Calculated properties

Compound	Space group	Method	Result
RbLiTl2BrCl3	Pm	r2SCAN	density 4.370 g/cm³; mean distance to the nearest neighbour 2.811 Å; lattice constant a 8.015 Å; lattice constant b 4.239 Å; lattice constant c 8.166 Å; β of the conventional cell 109.7 °
RuAl3	P42/mnm	r2SCAN	density 4.378 g/cm³; mean distance to the nearest neighbour 2.443 Å; lattice constant a 6.493 Å; lattice constant c 6.551 Å; mean distance from Al to its 2 nearest neighbours 2.479 Å
InGa2AlAs4	R3m	r2SCAN	density 4.990 g/cm³; mean distance to the nearest neighbour 2.472 Å; lattice constant a 4.083 Å; lattice constant c 40.16 Å; mean distance from the As site to its 4 nearest neighbours 2.505 Å
Ag2SnS2Se	Cmc21	r2SCAN	density 5.161 g/cm³; mean distance to the nearest neighbour 2.467 Å; lattice constant a 12.37 Å; lattice constant b 7.230 Å; lattice constant c 6.869 Å; mean distance from the Ag site to its 4 nearest neighbours 2.588 Å
PdGa2F6	Fm-3m	r2SCAN	density 4.333 g/cm³; mean distance to the nearest neighbour 2.135 Å; lattice constant a 8.202 Å; mean distance from the Ga site to its 12 nearest neighbours 2.903 Å
In3B3As2Sb4	P3m1	r2SCAN	density 5.965 g/cm³; mean distance to the nearest neighbour 2.495 Å; lattice constant a 3.568 Å; lattice constant c 25.59 Å; mean distance from the B site to its 4 nearest neighbours 2.200 Å
Li2TaNbO6	Imm2	HSE06	density 5.174 g/cm³; mean distance to the nearest neighbour 1.879 Å; lattice constant a 5.501 Å; lattice constant b 7.719 Å; lattice constant c 5.800 Å; mean distance from the Li site to its 12 nearest neighbours 2.732 Å
Cu3SbTe3S	R3m	r2SCAN	density 5.877 g/cm³; mean distance to the nearest neighbour 2.430 Å; lattice constant a 8.319 Å; lattice constant c 10.29 Å; mean distance from S to its 4 nearest neighbours 2.361 Å; mean distance from Te to its 4 nearest neighbours 2.635 Å
YNiSb	P63/mmc	r2SCAN	density 7.075 g/cm³; mean distance to the nearest neighbour 2.709 Å; lattice constant a 4.290 Å; lattice constant c 7.931 Å; mean distance from the Sb site to its 3 nearest neighbours 2.477 Å
K2Zn2STe2	C2/m	r2SCAN	density 3.955 g/cm³; mean distance to the nearest neighbour 2.637 Å; lattice constant a 13.78 Å; lattice constant b 4.332 Å; lattice constant c 8.199 Å; β of the conventional cell 121.6 °
ZnGaNO	Pmc21	r2SCAN	density 5.850 g/cm³; mean distance to the nearest neighbour 1.922 Å; lattice constant a 3.209 Å; lattice constant b 5.606 Å; lattice constant c 5.212 Å; mean distance from the Ga site to its 4 nearest neighbours 1.912 Å
Ti3ZnAl3Si2	P-62m	r2SCAN	density 4.269 g/cm³; mean distance to the nearest neighbour 2.532 Å; lattice constant a 6.624 Å; lattice constant c 3.543 Å; mean distance from the Ti site to its 11 nearest neighbours 2.801 Å
SrAgZn2Si2	P-3m1	PBEsol	density 5.650 g/cm³; mean distance to the nearest neighbour 2.626 Å; lattice constant a 4.220 Å; lattice constant c 7.287 Å; mean distance from the Ag site to its 12 nearest neighbours 2.853 Å
Nb4Pt	I4/m	r2SCAN	density 10.82 g/cm³; mean distance to the nearest neighbour 2.800 Å; lattice constant a 7.158 Å; lattice constant c 3.395 Å; mean distance from Nb to its 14 nearest neighbours 3.016 Å
Ga2Al2BSb5	R3m	r2SCAN	density 5.003 g/cm³; mean distance to the nearest neighbour 2.548 Å; lattice constant a 4.231 Å; lattice constant c 52.22 Å; mean distance from the Sb site to its first shell of neighbours 2.594 Å
Sn2PAs	R3m	r2SCAN	density 4.308 g/cm³; mean distance to the nearest neighbour 2.573 Å; lattice constant a 4.023 Å; lattice constant c 28.33 Å; mean distance from the Sn site to its 4 nearest neighbours 2.793 Å
WPtAu	I4mm	r2SCAN	density 19.91 g/cm³; mean distance to the nearest neighbour 2.740 Å; lattice constant a 2.812 Å; lattice constant c 12.15 Å; mean distance from the Au site to its 12 nearest neighbours 2.876 Å
AlGa2Ge	P4/mmm	PBEsol	density 5.669 g/cm³; mean distance to the nearest neighbour 2.751 Å; lattice constant a 3.891 Å; lattice constant c 4.626 Å; mean distance from the Al site to its 12 nearest neighbours 2.932 Å
Al5PAs2Sb2	Imm2	HSE06	density 3.743 g/cm³; mean distance to the nearest neighbour 2.496 Å; lattice constant a 4.124 Å; lattice constant b 4.125 Å; lattice constant c 29.17 Å; mean distance from the Al site to its 4 nearest neighbours 2.528 Å
B5P2AsSb2	R3m	r2SCAN	density 4.940 g/cm³; mean distance to the nearest neighbour 2.042 Å; lattice constant a 3.454 Å; lattice constant c 42.40 Å; mean distance from the B site to its 4 nearest neighbours 2.119 Å
Sn3Ge5	P-43m	r2SCAN	density 5.476 g/cm³; mean distance to the nearest neighbour 2.559 Å; lattice constant a 6.020 Å; mean distance from the Ge site to its 4 nearest neighbours 2.588 Å
Ca2GeS3	P-3m1	PBEsol	density 3.200 g/cm³; mean distance to the nearest neighbour 2.770 Å; lattice constant a 3.931 Å; lattice constant c 9.654 Å; mean distance from the Ge site to its 6 nearest neighbours 2.738 Å
GaAlAs2	P2/m	r2SCAN	density 4.367 g/cm³; mean distance to the nearest neighbour 2.465 Å; lattice constant a 6.954 Å; lattice constant b 4.021 Å; lattice constant c 7.093 Å; β of the conventional cell 109.0 °
Zr2Cu3	P4/nmm	r2SCAN	density 7.702 g/cm³; mean distance to the nearest neighbour 2.665 Å; lattice constant a 3.288 Å; mean distance from the Cu site to its first shell of neighbours 2.822 Å
Zr2WRh	P4/mmm	r2SCAN	density 10.73 g/cm³; mean distance to the nearest neighbour 2.866 Å; lattice constant a 3.305 Å; lattice constant c 6.647 Å; mean distance from the Zr site to its 8 nearest neighbours 2.868 Å
Y4Ge2Br3Cl	Cm	r2SCAN+D3(BJ)	density 4.555 g/cm³; mean distance to the nearest neighbour 2.869 Å; lattice constant a 20.65 Å; lattice constant b 4.106 Å; lattice constant c 7.106 Å; β of the conventional cell 110.1 °
ZrNi3B	Pm-3m	r2SCAN	density 7.745 g/cm³; mean distance to the nearest neighbour 2.115 Å; lattice constant a 3.907 Å; mean distance from the Ni site to its 2 nearest neighbours 1.953 Å
Lu4S3O4	Amm2	r2SCAN	density 8.174 g/cm³; mean distance to the nearest neighbour 2.235 Å; lattice constant a 8.042 Å; lattice constant b 3.678 Å; lattice constant c 11.81 Å; mean distance from the Lu site to its 4 nearest neighbours 2.200 Å
Hg3Se2Te	C222	r2SCAN	density 7.806 g/cm³; mean distance to the nearest neighbour 2.707 Å; lattice constant a 6.318 Å; lattice constant b 18.92 Å; lattice constant c 6.315 Å; mean distance from the Hg site to its 4 nearest neighbours 2.736 Å
BaPbW2O6	Fm-3m	r2SCAN	density 10.32 g/cm³; mean distance to the nearest neighbour 2.177 Å; lattice constant a 8.043 Å; mean distance from Ba to its 12 nearest neighbours 2.844 Å; mean distance from Pb to its 12 nearest neighbours 2.844 Å
HfPbS3Te	P3m1	r2SCAN+rVV10	density 6.493 g/cm³; mean distance to the nearest neighbour 2.714 Å; lattice constant a 3.683 Å; lattice constant c 13.27 Å; mean distance from the Pb site to its 3 nearest neighbours 2.643 Å
Cd4Zn2Al	I4/mmm	r2SCAN	density 7.102 g/cm³; mean distance to the nearest neighbour 2.855 Å; lattice constant a 6.325 Å; lattice constant c 7.099 Å; mean distance from the Cd site to its 6 nearest neighbours 2.855 Å